First-principles data

KPtIO6 (space group P312), at 600 K by r2SCAN meta-GGA => 50% thermal conductivity accumulation frequency 70 cm^-1, 90% thermal conductivity accumulation frequency 208 cm^-1
orthorhombic La3GaOS5 (space group Pnma), evaluated at temperature T = 600 K by r2SCAN meta-GGA => 50% thermal conductivity accumulation frequency 45 cm^-1, 90% thermal conductivity accumulation frequency 136 cm^-1
Gd2O3 (space group R-3c), at 300 K by r2SCAN meta-GGA => 50% thermal conductivity accumulation frequency 50 cm^-1, 90% thermal conductivity accumulation frequency 139 cm^-1
rhombohedral BiGa3(BO3)4 (space group R32), evaluated at temperature T = 300 K by r2SCAN meta-GGA => 50% thermal conductivity accumulation frequency 74 cm^-1, 90% thermal conductivity accumulation frequency 215 cm^-1
tetragonal ordered AlSb0.5As0.5 (space group I-42d), evaluated at temperature T = 600 K by r2SCAN+rVV10 => 50% thermal conductivity accumulation frequency 52 cm^-1, 90% thermal conductivity accumulation frequency 106 cm^-1
monoclinic InSbSe (space group Cm), evaluated at temperature T = 300 K by r2SCAN+rVV10 => 50% thermal conductivity accumulation frequency 30 cm^-1, 90% thermal conductivity accumulation frequency 69 cm^-1
hexagonal titanium aluminium carbide 312 (Ti3AlC2) (space group P6_3/mmc), evaluated at temperature T = 600 K by r2SCAN meta-GGA => 50% thermal conductivity accumulation frequency 193 cm^-1, 90% thermal conductivity accumulation frequency 275 cm^-1
BiMnSe3 (space group P21/m), at 300 K by r2SCAN+rVV10 => 50% thermal conductivity accumulation frequency 30 cm^-1, 90% thermal conductivity accumulation frequency 95 cm^-1